First-principles data

| formula | symmetry | system | theory | remark | result |
|---|---|---|---|---|---|
| ZrB2 | P6/mmm | Be replacing B (Be_B) | RPBE on r2SCAN geometries | not checked against measurements; may not be converged with the cell's size | solution energy (against bulk Be and bulk B) 0.83 eV |
| AlN | - | Ca-Ti pair (Ca_Al–Ti_Al), charge +1, spin 1/2, about C1 symmetry, nucleus: Al with 4 N at 1.85 to 1.90 Å, 1.9 Å from the atom with the most spin, the lower in isotropic coupling's size of 2 such | DD-PBE0 on HSE06 geometries | the isotropic part lacks core polarization | isotropic ²⁷Al hyperfine coupling a -27.0 MHz; axial ²⁷Al hyperfine coupling b (A∥ = a + 2b) 0.80 MHz |
| hexagonal BN | - | Al-Si pair (Al_B–Si_B), at the measured lattice, charge 0, spin 1/2, about C1 symmetry, nucleus: N with 1 B at 1.41 Å, 1 Si at 1.68 Å and 1 Al at 1.75 Å, 1.68 Å from the atom with the most spin | DD-PBE0 on HSE06 geometries | - | isotropic ¹⁴N hyperfine coupling a 14.2 MHz; axial ¹⁴N hyperfine coupling b (A∥ = a + 2b) 5.14 MHz; quadrupole coupling eQVzz/h of ¹⁴N -2.07 MHz; net spin on the atom (in its Voronoi cell) 0.092 electrons |
| Co(CO)4 adsorbate on Si-terminated CoSi2(111) bearing 8.1 Cl atoms nm⁻² | - | supercell area of 1.12 nm² | rev-vdW-DF2 | this method missed its lab check on clean surfaces; the surface itself rearranges; it binds differently on the clean surface | change in adsorption energy from the clean surface (positive if weaker) 1.55 eV |
| m-ZrO2(001) with 7.5 bridging OH nm⁻², after Br substitution of 1.9 OH nm⁻² | - | reaction OH(surface) + HBr(g) → Br(surface) + H2O(g), 1.07 nm² supercell | HSE06//r2SCAN+rVV10 | not checked against measurements | mean reaction energy (from zero up to this coverage) -0.03 eV; mean reaction energy (from 0.9 per nm² up to this coverage) -0.10 eV |
| bixbyite In2O3 | - | vanadium replacing In, charge +1, spin 1/2, on the In site with 6 O at a mean 2.19 Å, about C2 symmetry, nucleus: In with 6 O at 2.11 to 2.26 Å, 3.83 Å from the atom with the most spin, mean of 2 alike | PBEsol on HSE06 geometries | - | quadrupole coupling eQVzz/h of ¹¹⁵In -148 MHz; net spin on the atom (in its Voronoi cell) 0.002 electrons |
| one additional Mo atom in normal-density a-SiO2 (bond-switching model) | - | for q = +1, averaged over cells with only the lowest-energy site of each counted | r2SCAN | the glass is a bond-switching model | Bader charge of Mo 0.90 e; net spin moment 5 μB |
| Ni at the Σ9 (114)[1-10] symmetric tilt grain boundary in fcc Rh | - | substituting for Rh, 3.26 solute atoms per nm² | LDA + Landauer transport | the same calculation in r2SCAN missed its lab check on pure metals' clean boundaries; what a magnetic solute adds depends strongly on the functional; the functionals differ on the solute's moment; may not be converged; its magnetic state is unsure | specific resistance of one spin channel alone (spin up) 0.841 fΩ m²; specific resistance of one spin channel alone (spin down) 0.841 fΩ m² |
| amorphous HfO2 with 6.7 OH per nm², then modified (added HCl: 5.0 per nm²) | - | recoil ejection of HfCl2 from the surface, kick away from the surface along its normal, on HfCl2 as a whole, 4 Hf-O and 1 Hf-Cl anchoring bonds, Hf 1.85 Å below the topmost atom, 1.19 nm² cell, 0 K | r2SCAN | a learned potential made the glass | mean Bader charge of the O bonded to it (before the kick) -1.30 e |
| 4H-SiC(000-1), with one H on each top C atom, after replacing 9.2 H per nm² by Cl | - | removal of one surface atom as SiCl(g), 0.98 nm² cell | HSE06//r2SCAN+rVV10 | not checked against measurements; a rebuilt layer, which a real surface needn't reach; an upper bound; on the hexagonally stacked one of this polytype's two terraces | removal energy (at the easiest site found, with any ligands taken from the surface) 6.25 eV |
| amorphous In-Ga-Zn oxide (In:Ga:Zn = 1:3:2) | - | Ga atom (bonded to 5 O; 2.36 Å from the defect) at an O vacancy holding one H (charge +1; as H on metal; the missing O was bonded to 1 Ga and 3 Zn; nearest metals Zn at 1.9 Å, Zn at 1.9 Å, Ga at 2.4 Å, Zn at 3.0 Å and Ga at 3.4 Å) | HSE06 on r2SCAN geometries | such values missed their lab check; a learned potential made the glass | quadrupole coupling C_Q of ⁷¹Ga 28.6 MHz |
| scission of surface-bound Hf(NH3)Br into surface-bound HfBr and NH3 on the Hf/N termination of HfN(100) | - | - | r2SCAN+rVV10//rev-vdW-DF2 | the same calculation in rev-vdW-DF2 missed its lab check | activation barrier from the adsorbed reactant 0.82 eV |
| GaAs | F-43m | Se_As at the As core of the 30° Shockley partial dislocation, Burgers vector 1/6⟨112⟩, line along ⟨110⟩, glide plane (111), core structure: glide set, with its core atoms paired along the line, one defect per 16.0 Å of line | r2SCAN | this method missed its lab check in Si; includes the potential of a charged line, which depends on the cell | binding energy to the dislocation (positive if they attract, Fermi level 0.1 eV above the valence band) -0.03 eV; binding energy to the dislocation (positive if they attract, Fermi level 0.65 eV above the valence band) 1.04 eV |
| germanium-doped P6₃mc InN with 1.39% substitution on the indium sublattice (4.5×10²⁰ dopant atoms/cm³) | - | without spin-orbit coupling, periodic arrangement of neutral dopant atoms, undoped bulk r2SCAN cell dimensions | r2SCAN | not checked against measurements | theoretical band gap of the undoped host 0.068 eV |
| a-Si2N2O terminated by NH2 (1.7 nm⁻²), OH (3.4 nm⁻²) and NH (3.4 nm⁻²) | - | O atom (bonded to N and Si of the surface) of adsorbed atomic O, at a coverage of 0.85/nm² | HSE06 ΔSCF on r2SCAN+rVV10 geometries | its lab check passed, but had no case like this; one small patch, and a learned potential made the glass; the surface is metastable, as it has a lower form; a bond of the surface opens | core-level O 1s binding energy (from the vacuum level of the adsorbate-free surface, calibrated to one measured line) 537.14 eV; core-level O 1s binding-energy shift (relative to the substrate's own line) 0.82 eV |
| splitting of adsorbed SiI2 into adsorbed SiI and one iodine adatom on the silicon-terminated (10-11) plane of hexagonal MoSi2 | - | - | harmonic transition-state theory on r2SCAN+rVV10//rev-vdW-DF2 | the same calculation in rev-vdW-DF2 missed its lab check on barriers | log10 of the reaction probability per collision from the gas (300 °C) 0.0 |
| P vacancy-F complex in the near-interface region of coherent In0.5Ga0.5As on (001) InP | - | distance from interface 1 into the InP: 2.3 Å | HISS | one site in one model; includes a wider rearrangement of the stack; not checked against measurements | binding energy (positive if bound) relative to a free F atom (charge 0 before and after) 5.21 eV; binding energy (positive if bound) relative to a free F atom (Fermi level at the CBM of In0.5Ga0.5As) 5.14 eV |
| Ta4N5 | I4/m | Pt dissolved, element-rich limits at μi = μi(pure element) or where a vacancy formation energy reaches zero, other compounds neglected | optB86b-vdW on r2SCAN geometries | not checked against measurements | equilibrium activation energy of diffusion as an interstitial, from its most stable site (Ta-rich) 7.25 eV; equilibrium activation energy of diffusion as an interstitial, from its most stable site (N-rich) 5.86 eV |
| Se-substituted InSb (F-43m, 6.25% Se occupancy on the Sb site, 9.0×10²⁰ cm⁻³) | - | periodic impurity array (q = 0), undoped r2SCAN+rVV10 latt. params., w/o SOC | r2SCAN | not checked against measurements; the doped cell's gap is inverted | shift of the valence band edge on doping (aligned at the host's cores) -0.129 eV; spectral weight kept by the valence band edge 94 %; share of the valence band edge on Se 2.1 %; shift of the conduction band edge on doping (aligned at the host's cores) -0.285 eV; spectral weight kept by the conduction band edge 92 %; share of the conduction band edge on Se 2.5 % |
| gas-phase ligand exchange Pt(MeCp)(CH3)3 + SiH(CH3)3 → PtH(MeCp)(CH3)2 + Si(CH3)4 | - | - | PW6B95-D3(BJ)//ωB97X-D3(BJ) | not checked against measurements | reaction enthalpy at 298 K -57.0 kJ/mol |
| a-In–Ga–Zn–O with cation ratio In:Ga:Zn = 3:1:1 | - | In atom (bonded to 5 O; to 6 O without the defect; 2.61 Å from the defect) at an O vacancy (charge 0; the missing O was bonded to 4 In; nearest metals In at 1.9 Å, In at 2.3 Å, In at 2.6 Å, In at 2.6 Å and In at 2.8 Å) | r2SCAN | such values missed their lab check, which had only other elements; a learned potential made the glass; it may ionize in a larger cell | quadrupole coupling C_Q of ¹¹⁵In 181 MHz; field-gradient asymmetry η 0.75 |
| clean (101)-oriented anatase-type TiO2 surface | - | F atom (bonded to Cl) of intact adsorbed ClF3, at a coverage of 0.86/nm² | r2SCAN ΔSCF on r2SCAN+rVV10 geometries | not checked against measurements; at best metastable, as a reacted form is lower | initial-state part of the F 1s shift (relative to F bonded to Cl in gaseous ClF3, 1.61 Å from its heavy neighbour) -1.34 eV |
| OH-terminated α-cristobalite SiO2(101) with 4.9 single Si-OH groups per nm² | - | band of the Si-O stretch of OH bonded to Si (mixed with the motion of the slab's own bonds; 3 modes per cell) at the reacting site after the step O-H* + HfI4 → O-HfI3* + HI, 1.6 nm² surface cell | HSE06-D3(BJ) | not checked against measurements; the product may have lower forms | infrared intensity (per cell, field normal to the surface) 45 km/mol |
| wurtzite GaN alloyed with Ca and Sn at 12.5% and 12.5% of the cation sites, respectively | - | stress-free, one Ga36Ca6Sn6N48 SQS, homogeneous ferroelectric reversal along the path through the layered-hexagonal nonpolar reference | HSE06 on r2SCAN+rVV10 geometries | - | theoretical band gap (at the transition state) 1.74 eV |